Crystal  Case  Theory  Remark  Valence band maximum of the slab's upper half relative to vacuum [eV]  LUMO level of the upper half of the slab relative to vacuum [eV]
hydroxylated rutile SnO2(110), with 4.7 terminal OH and 4.7 bridging OH per nm², after replacing 0.8 OH per nm² by F  1.29 nm² cell  HSE06//r2SCAN+rVV10  sensitive to the slab's thickness  -8.54  -5.18
initially clean amorphous InGaZnO$_{4}$ after adsorption of 12.0 HF/nm²  cell area 1.16 nm²  r2SCAN+rVV10  a rebuilt layer, which a real surface needn't reach; one patch of a glass that a learned potential made  -8.36  -4.62
a-HfO$_{2}$, initial OH density 6.7 nm⁻², OH → F exchange 6.7 nm⁻²  cell area 1.20 nm²  r2SCAN+rVV10  a rebuilt layer, which a real surface needn't reach; one patch of a glass that a learned potential made  -7.67  -3.20
4H-SiC(0001), with one H on each top Si atom, after replacing 3.1 H per nm² by F  cell area 0.98 nm²  r2SCAN+rVV10  on the hexagonally stacked one of this polytype's two terraces; this method missed its lab check on level shifts  -6.94  -3.90
Si0.5Ge0.5(100), with OH on each dimer's Si and H on its Ge, on alternate sides of the row, after replacing 0.8 OH per nm² by F  cell area 1.23 nm²  HSE06//r2SCAN+rVV10  one random arrangement of the alloy; r2SCAN+rVV10 missed its lab check on level shifts  -5.15  -3.44
restructured, fluorinated β-Ga$_{2}$O$_{3}$(010) surface bearing terminal and bridging fluorine, after uptake of 2.9 HF molecules per nm²  cell area 1.37 nm²  r2SCAN+rVV10  a rebuilt layer, which a real surface needn't reach  -8.39  -5.02
clean germanium (100) surface with buckled Ge-Ge dimers and p(2×2) periodicity  cell area 1.28 nm²  HSE06//r2SCAN+rVV10  -  -5.07  -4.41
Si(110), each top Si atom capped by one H, after adsorption of 6.4 H nm⁻²  cell area 1.25 nm²  r2SCAN+rVV10  a rebuilt layer, which a real surface needn't reach; this method missed its lab check on level shifts  -4.89  -3.58